Calculated properties

According to AM05, Ta2NbN3 [R32] has a mean atomic volume of 10.7 A^3/atom.
According to PBEsol, oxygen-site chlorine (site 12 of 12) in Sb2WO6 [P-1] (1 in 24) (remark: doubtful) has a total spin moment m_s of the cell of 0.107 μ_B and a max. atomic spin moment m_s of 0.027 μ_B.
At the PBE+D3(BJ) level, an isolated sheet of WMoTe4 [Pmn2_1] (1 layer) shows an average distance from each atom to its closest neighbor of 2.735 angstrom, a thickness between the outermost atoms of 4.160 angstrom, a unit-cell parameter a of 3.425 angstrom and a cell parameter along the b axis of 6.273 angstrom.
At the PBE+D3 level, Bi2Sb2Se3Te3 [Cm] shows a theoretical lowest direct bandgap of 0.257 eV.
According to r²SCAN, Sr4Sb4BiP3 [I4mm] has a ΔH_f of -0.72 eV per atom.
At the PBE level, the (001) facet of W2GeSi3 [Imma] (4.0 Å film) shows an average distance from each atom to its closest neighbor of 2.520 angstrom, a slab thickness d between the centres of the outermost atoms of 2.772 angstrom and a shortest interatomic distance of 2.439 angstrom.
At the PBE level, Ga4PAs3 [P3m1] shows a unit-cell parameter a of 4.010 angstrom and a c-axis length of 13.20 angstrom.
At the PBEsol level, the (110) facet of TiGeSi [F222] (6.3 Å film) shows a work function Φ of 4.67 eV.
According to LDA, PtCuSn2 [P-3m1] has a ΔH_f of -0.35 eV per atom.
At the MACE-MPA-0 (machine-learned potential) level, Al2SiO5 [Cmcm] shows a polycrystalline shear modulus in the Voigt-Reuss-Hill approximation of 118.6 GPa, an isotropic Young's modulus in the Voigt–Reuss–Hill (VRH) scheme of 301.9 GPa, a Hill-averaged Poisson ratio of 0.273, a polycrystalline longitudinal sound velocity of 10.35 km s⁻¹, a speed of sound (shear waves, polycrystal) of 5.782 km s⁻¹ and a Debye temperature Θ_D from the average sound velocity of 905.3 K. In the lab, Al2SiO5 (andalusite, Pnnm) shows a longitudinal speed of sound of 9.668 km/s (single crystal, 298 K, Hill average from single-crystal elastic constants, Brillouin scattering) and a transverse speed of sound of 5.572 km/s (single crystal, Reuss average from single-crystal constants, Brillouin scattering). In the lab, Al2SiO5 (sillimanite, Pnma) shows a shear modulus of 95.1 GPa (single crystal, Voigt average from single-crystal constants, Brillouin scattering), a Young's modulus of 236 GPa (single crystal, isotropic average), a Poisson's ratio of 0.2705 (single crystal, isotropic average) and a Debye temperature of 772 K (from elastic constants).
According to PBEsol, Cu substituting for Li in LiCo2O4 [Imma] (1 in 4) has a unit-cell parameter a of 5.579 angstrom, a cell parameter along the b axis of 5.633 angstrom, a c-axis length of 8.062 angstrom, an average distance from the dopant site to its 6 nearest neighbors of 1.979 angstrom and a change in average atomic volume of 0.864 %.
According to PBE, a neutral aluminum vacancy in zinc-blende aluminum phosphide (54-atom cell, P-rich) has a defect formation energy of 3.66 eV.
At the PBE level, Cu substituting for Cd (3-fold site) in Cd2AsCl [P3m1] (under -1.2% of biaxial strain in the (0001) plane (on the ordered crystal's own axes), 5.56% Cu) shows a unit-cell parameter a of 4.454 angstrom, a c-axis length of 7.173 angstrom, an average distance from the dopant site to its 3 nearest neighbors of 2.347 angstrom and a change in average atomic volume of 0.044 %.
At the PBEsol level, the (111) surface of fluorite-type CoSi2 [Fm-3m] (15.4 Å film) shows an average distance from each atom to its closest neighbor of 2.289 angstrom, a slab thickness d between the centres of the outermost atoms of 13.63 angstrom and a shortest interatomic distance of 2.270 angstrom.
According to rSCAN, a neutral magnesium vacancy in wurtzite magnesium telluride [P6_3mc] (36-atom cell, Te-rich) (remark: doubtful: it includes the strain energy of another functional's geometry) has a defect formation energy of 2.33 eV.
At the r2SCAN+D3(BJ) level, an isolated sheet of brucite (MgH2O2) (1 layer) shows a cleavage energy of 0.65 J/m².